Simulation summary

Task: estimate the r²SCAN result for B2PAs (space group I-42d).
Answer: elastic Debye temperature 853.0 K